Simulation summary

A Vac<sub>Sn</sub><sup>×</sup> center in trigonal SnSb<sub>11</sub> [P3m1] (48-atom supercell) was studied in r2SCAN meta-GGA, where its density of states within about 0.4 eV of the Fermi level equals 0.312 states/eV per atom.
monoclinic Mg<sub>6</sub>Y<sub>3</sub>ScCo<sub>4</sub> [Cm] was studied in r2SCAN meta-GGA, where its formation energy equals -0.05 eV/atom.
Within PET-OMat-S (machine-learned potential), monoclinic Zr<sub>4</sub>Ti<sub>4</sub>Cu<sub>3</sub>Ag [Cm] is found to have a transverse speed of sound in a polycrystal of 2.594 km/s and an elastic Debye temperature of 330.3 K.
Within DFT (PBEsol), the (100) facet of monoclinic SrZn<sub>2</sub>Sn<sub>2</sub> [P2<sub>1</sub>/m] (18.7 Å slab) is found to have a surface energy of 0.67 J/m2.